r2SCAN+rVV10 run on Sr4As2O in I4/mmm, #139 finished: formation energy from the elements = -1.88 eV atom⁻¹
the Boltzmann equation for a metal (on r2SCAN's electron-phonon coupling, with PBEsol's spin-orbit correction) run on Zr5Sn3N in P63/mcm, #193 finished: electron mean free path λ at 300 K (r2SCAN, with any SOC correction) = 3.6 nm, intrinsic (phonon-limited) resistivity ρ at 300 K = 83.01 micro-ohm cm, r2SCAN resistivity of a square wire of width 8 nm at 300 K, including any spin-orbit correction = 63.7 micro-ohm cm, electron transport relaxation time τtr at 300 K (Drude model, r2SCAN, incl. any SOC correction) = 9.9 fs, ρ_max/ρ_min over directions (r2SCAN, SOC-corrected where applicable) = 2.14, phonon-limited resistivity at 300 K along the most conductive direction (r2SCAN, with any spin-orbit correction) = 53.48 micro-ohm cm
phonons alone in r2SCAN, at 300 K run on CaPd2As2 in I4/mmm, #139 finished: electron mean free path λ at 300 K (r2SCAN, with any SOC correction) = 5.7 nm, intrinsic (phonon-limited) resistivity ρ at 300 K = 26.67 micro-ohm cm
AMSET without the carriers' screening of phonons (r2SCAN's bands fitted to HSE06's, with spin-orbit coupling) run on Sc3InS6 in R3, #146 finished: fraction of hole scattering due to polar phonons in the pure crystal at 900 K = 98 %, ratio of the maximum p-type power factor along the best axis to the worst-axis power factor at the same carrier concentration (AMSET, 900 K) = 1.3, p-type PF_max (AMSET, best axis, 900 K) = 7.7 μW/(cm K²), hole conductivity σp from AMSET (10¹⁹ holes/cm³, 900 K) = 4 S/cm, AMSET-calculated mobility at 900 K for a hole concentration of 10¹⁹ cm⁻³ = 3 cm²/(V s)
HSE run on Mg2GeSiP4 in I-4, #82 finished: calculated direct band gap = 2.10 eV
r²SCAN run on Sc3Ir3Ge2B in P-62m, #189 finished: highest zone-centre vibrational wavenumber excluding the longitudinal-optical (LO) shift = 433 cm-1
r2SCAN+rVV10 run on Hf2Sn in P63/mmc, #194 finished: bulk modulus = 124 GPa
r²SCAN run on TiTcB2 in Pnma, (100) surface finished: E_vac − EF = 3.59 eV
r2SCAN+D4 run on ullmannite-type IrSbSe in P213 finished: density = 10.91 g/cm³, ΔE vs. competing phases = -128 meV atom⁻¹; vs expt.: density 11.04 g/cm³ (pyrite type, 298 K, ordered, X-ray density)
r2SCAN+rVV10 run on (100)-oriented Mg5In3 surface in Cmmm, #65 finished: surface energy = 0.83 J m⁻²
HSE run on Na2SO3 in P-3, #147 finished: magnetization M = 0.00 μ_B/atom
phonons at Γ and the response to a field (r2SCAN) run on Ba2YInSe5 in Cmc21, #36 finished: zero-frequency dielectric constant ε(0) given to AMSET = 13.2, effective PO phonon energy ħω_PO = 21 meV
r²SCAN run on HfTeO5 in P21/c, #14 finished: formation energy from the elements = -2.15 eV atom⁻¹
HSE run on AgAl5S8 in F-43m, temperature: 300 finished: BTE-predicted c-direction phonon thermal conductivity κph at 300 K in HSE06 = 3.23 W/m·K
r²SCAN run on Sc5Te3 in P63/mcm, #193 finished: magnetization M = 0.00 μ_B/atom
Boltzmann equation in PET-MAD, on a structure that the potential relaxed and DFT didn't run on β-Ga2Se3, temperature: 300 finished: mean phonon thermal conductivity κph at 300 K from the Peierls-Boltzmann equation with a learned interatomic potential = 5.36 W/m·K, largest principal value of the lattice thermal conductivity tensor at 300 K (machine learning interatomic potential, phonon BTE) = 6.40 W/m·K, phonon thermal conductivity κph in the direction where it is lowest, from the Boltzmann equation with an ML potential at 300 K = 4.48 W/m·K, highest-to-lowest directional ratio of lattice thermal conductivity κl at 300 K obtained by solving the BTE with a machine learning potential (MLP) = 1.43, average lattice thermal conductivity without isotope scattering at 300 K from the Boltzmann transport equation with a machine-learned interatomic potential = 5.49 W/m·K, mode-averaged relative phonon linewidth ⟨Γ/ω⟩ (MLFF + BTE, 300 K) = 0.95 %; vs expt.: Ga2Se3 (defect zinc blende, F-43m): thermal conductivity 0.51 W/(m K) (lattice part)
r2SCAN+rVV10 run on RbV3O8 in P21/m, #11 finished: density = 3.80 g/cm³, ΔE vs. competing phases = -14 meV atom⁻¹, cohesive energy Ec = 5.77 eV atom⁻¹
phonons alone in r2SCAN, at 300 K run on ScSe in P63/mmc, #194 finished: electron mean free path λ at 300 K (r2SCAN, with any SOC correction) = 5.1 nm, resistivity due to phonon scattering at 300 K, calculated with the r2SCAN functional and any correction for spin-orbit interaction = 34.33 micro-ohm cm
r²SCAN run on (10-11)-oriented Pd2InGa surface in P63/mmc, #194 finished: E_vac − EF = 4.15 eV
r2SCAN+U with the gap of HSE06, with independent particles run on SnVO4 in Cmmm, #65 finished: 365 nm k value of the film = 0.10, refractive index n of the film at 365 nm = 2.48
GGA-PBEsol run on Mg14CdZnO16 in P4/mmm, #123, temperature: 300, grain: 20 finished: largest principal value of the PBEsol BTE lattice thermal conductivity tensor at 300 K = 14.63 W/m·K, κl,avg (300 K, isotopically pure, BTE, PBEsol) = 14.96 W/m·K, four-phonon scattering fraction for heat-carrying phonons at 300 K (BTE, PBEsol) = 5.2 %, MFP above which phonons contribute half of κL at 300 K from the Boltzmann transport equation with PBEsol = 155.4 nm, PBEsol lattice thermal conductivity κa at T = 300 K from the Peierls–Boltzmann equation = 14.46 W/m·K, PBEsol phonon thermal conductivity in the b direction at 300 K from Boltzmann transport theory = 14.46 W/m·K
r²SCAN run on Ni3V2O8 in Cmce, (110) surface finished: surface energy = 1.07 J m⁻²
r2SCAN, quasi-harmonic to first order run on Ca4Al6O13 in I-43m finished: mean linear thermal expansion coefficient at 300 K from r2SCAN = 1.5 ppm/K, mean linear CTE (300–1000 K, r2SCAN) = 3.1 ppm/K, r2SCAN-calculated mean Grüneisen constant at 300 K = 0.23, αV BT (300 K, r²SCAN) = 0.45 MPa/K
r²SCAN run on Y8As3S4 in C2/m finished: formation energy from the elements = -1.94 eV atom⁻¹
HSE run on MgTa2N4 in Cmcm, #63 finished: formation energy from the elements = -1.06 eV atom⁻¹
r²SCAN run on Lu11Ge10 in I4/mmm finished: intermediate-to-maximum principal plasma frequency ratio = 1, flat-surface solar absorptance = 49 %, visible light transmittance of a film 10 nm thick = 23 %, negative of the ratio of the real to the imaginary part of the permittivity at 633 nm = 0.00, reflectance R at λ = 633 nm = 50 %, reflectance difference between polarizations at 633 nm = 4 points
r²SCAN run on ScAg2 in I4/mmm, #139 finished: bulk modulus = 99 GPa
r²SCAN run on Na2HgSnS4 in I-4, #82 finished: cell volume per atom = 27.0 Å³ per atom
HSE run on AgZn2InS4 in I-42m, #121 finished: calculated direct band gap = 2.18 eV, calculated band gap with SOC = 2.17 eV; vs expt.: Ag0.5In0.5ZnS2 (alloy): optical gap 1.95 eV (solid solution of ZnS and AgInS2)
PBEsol, with HSE06's band energies run on Si-I finished: electron valley factor = 7.5
r2SCAN+U run on Li3NiFe4O8 in P1, #1 finished: magnetization M = 0.00 μ_B/atom
r²SCAN run on Y4Fe2InGe4 in C2/m, #12 finished: magnetization M = 0.46 μ_B/atom